1. calcium acetylide-III: r2SCAN E_f -0.1 eV per atom; vs experiment: CaC2 (C11, I4/mmm): formation enthalpy = -59.8 kJ/mol, or -0.207 eV/atom (298 K)
2. orthorhombic As4Se3S3 (Pmc21): HSE06+D3 E_f -0.1 eV per atom
3. Sc2SeO6 (P212121): r2SCAN E_f -2.4 eV per atom
4. tetragonal copper mercury indium selenide CuHg2InSe4 (I-42m): r²SCAN+rVV10 E_f -0.4 eV per atom
5. trigonal Ba-Pt compound Ba2Pt3 (P-3m1): r2SCAN E_f -0.6 eV per atom
6. orthorhombic Ac-Ag-Zn compound Ac2Ag5Zn5 (Pmmm): r2SCAN E_f -0.2 eV per atom
7. rhombohedral Y5Se4S (R-3m): r²SCAN+rVV10 E_f -2.1 eV per atom
8. triclinic K2Ca4Si8O21 (P-1): r2SCAN E_f -3.1 eV per atom